Calculated properties

magnesium cyanamide [R-3m], (0001) plane strained biaxially by +2.25%, remaining dimensions unchanged by LDA -> calculated minimum direct band gap 4.309 eV
ordered Rb0.5Na1.5Te [P-3m1], at the lattice parameters of RbAg3Te2 by HSE06 -> calculated minimum direct band gap 1.795 eV
ordered K0.5Rb0.5AgO2 [Amm2] by HSE06 -> calculated minimum direct band gap 2.960 eV
ZrSi4C5 [I-4] by HSE06 -> calculated minimum direct band gap 2.765 eV, Hill shear modulus 111.4 GPa, isotropic Young's modulus in the Voigt–Reuss–Hill (VRH) scheme 283.6 GPa, second-order elastic constant C11 329.2 GPa, second-order elastic constant C12 134.5 GPa, second-order elastic constant C13 154.2 GPa
KSeO2Br [P2_1/m] by MGGAC -> calculated minimum direct band gap 2.172 eV
Ba6Se3TeS2 [C2/m], -1% biaxial strain in the (001) plane by B3LYP -> calculated minimum direct band gap 3.094 eV
galena (lead sulfide), +0.5% uniaxial deformation along [110] by HSE06 -> calculated minimum direct band gap 0.867 eV, energy relative to the unstrained structure 0.138 meV/atom, uniaxial stress σ (positive in tension) 0.336 GPa; vs experiment: unstrained PbS (rocksalt, Fm-3m): smallest direct gap = 0.41 eV (300 K, direct)
B4P3Sb [Amm2] by HSE06 -> calculated minimum direct band gap 1.224 eV
MgSn4Se5 [C2/m], on the lattice of MgPb4Se5 by r2SCAN -> calculated minimum direct band gap 0.565 eV
calcium peroxide [C2/c], -1.5% (001) biaxial strain by HSE06 -> calculated minimum direct band gap 5.211 eV
double perovskite MgLa2GeO6, +2% uniaxial deformation along [11-20] by HSE12+SOC -> calculated minimum direct band gap 6.417 eV, energy relative to the unstrained structure 3.563 meV/atom, uniaxial stress σ (positive in tension) 5.024 GPa
KAlSiO4 [I-4] by r2SCAN -> calculated minimum direct band gap 5.342 eV